Simulation summary

| compound | space group | functional | result |
|---|---|---|---|
| CsTlZnI4 | P21/m, no. 11 | r²SCAN+rVV10 | centre of gravity of the occupied Zn 3d states with respect to the top of the valence band -6.10 eV; n(I 5p) per atom summed over filled states 5.5; centre of gravity of the occupied I 5p states with respect to the top of the valence band -1.25 eV |
| ZrTe2I2 | C2/m, no. 12 | r²SCAN+rVV10 | centre of gravity of the occupied I 5p states with respect to the top of the valence band -2.45 eV |
| CsAgTiCl6 | P312, no. 149 | r²SCAN+rVV10 | centre of gravity of the occupied Cl 3p states with respect to the top of the valence band -2.63 eV |
| 1T-Gd2CCl2 | P-3m1, no. 164 | r²SCAN+rVV10 | centre of gravity of the occupied Cl 3p states with respect to the top of the valence band -3.86 eV |
| KInBrCl | P4mm, no. 99 | r²SCAN+rVV10 | centre of gravity of the occupied Br 4p states with respect to the top of the valence band -3.45 eV; n(Cl 3p) per atom summed over filled states 5.6; centre of gravity of the occupied Cl 3p states with respect to the top of the valence band -3.54 eV |
| CsRb2YBr6 | P21/c | r²SCAN+rVV10 | centre of gravity of the occupied Br 4p states with respect to the top of the valence band -0.89 eV |
| C10H16Br6In2P2 | Pm, no. 6 | r²SCAN+rVV10 | centre of gravity of the occupied H 1s states with respect to the top of the valence band -4.56 eV; n(Br 4p) per atom summed over filled states 5.4; centre of gravity of the occupied Br 4p states with respect to the top of the valence band -1.00 eV |
| RbLuZnSe3 | Cmcm, no. 63 | r²SCAN+rVV10 | centre of gravity of the occupied Zn 3d states with respect to the top of the valence band -6.56 eV; n(Se 4p) per atom summed over filled states 4.9; centre of gravity of the occupied Se 4p states with respect to the top of the valence band -1.98 eV |